1. CdMnSeTe (space group No. 160), (112̄0)-oriented surface, film thickness 4.4 Å: GGA-PBE (remark: not the ground state; doubtful: it includes the strain energy of another functional's geometry) E_surf 0.21 J/m²
2. rocksalt InN, (001)-oriented surface, film thickness 9.3 Å: GGA-PBEsol E_surf 0.93 J/m²
3. RhCoPt2 (space group C2/m), (010) surface, 6.7 Å film: GGA-PBEsol E_surf 2.42 J/m²
4. InGaAsSb (space group R3m), (11-20) surface, 4.4 Å film: RPBE (remark: doubtful: it includes the strain energy of another functional's geometry) E_surf 0.16 J/m²
5. AlSb (space group No. 119), (100)-oriented surface, film thickness 21.7 Å: rev-vdW-DF2 (remark: doubtful: it includes the strain energy of another functional's geometry) E_surf 0.57 J/m²
6. MnP-type CrP (space group No. 62), (100)-oriented surface, film thickness 7.9 Å: GGA-PBE (remark: doubtful: it includes the strain energy of another functional's geometry) E_surf 2.53 J/m²
7. HfN₂Ta (space group No. 187), (112̄0)-oriented surface, film thickness 7.6 Å: PET-OMat-S (machine-learned potential) E_surf 2.08 J/m²
8. KSb (space group P21/c), (010) surface, 7.1 Å film: GGA-PBE E_surf 0.29 J/m²
9. InGaN2 (space group P3m1), (11-20) surface, 6.6 Å film: PET-MAD-S 1.6 (machine-learned potential) E_surf 1.41 J/m²
10. HfN₂Zr (space group No. 123), (110)-oriented surface, film thickness 4.6 Å: LDA (remark: doubtful: it includes the strain energy of another functional's geometry) E_surf 2.04 J/m²
11. MnP-type NiSi (space group Pnma), (100) surface, 7.7 Å film: GGA-PBE (remark: doubtful: it includes the strain energy of another functional's geometry) E_surf 2.13 J/m²
12. GaAlO3 (space group R-3), (0001) surface, 17.7 Å film: PET-OMAD-S+D3(BJ) (machine-learned potential) E_surf 1.55 J/m²